Q: What does rev-vdW-DF2 give for the band of the symmetric C-H stretch of CH3 bonded to Si (one mode per cell) at the reacting site before the step Cl* + SiMe3* → SiMe3Cl (earlier: SiMe3Cl dissociates at its bond to Cl) on clean Ru(0001) surface (1.0 nm² per periodic cell) (remark: such values missed their lab check in r2SCAN+rVV10)?
A: The harmonic frequency is 2912 cm-1.

Task: estimate the PBEsol at r2SCAN's lattice result for B on Mg's site next to B on Mg's site in MgO [Fm-3m] (charge 0, C2 symmetry, local vibrational mode: the highest of 6, shared by the defect's B and B) (remark: its lab check passed, but had no case like this; the structure may be metastable in r2SCAN).
Answer: harmonic vibrational frequency 1306 cm-1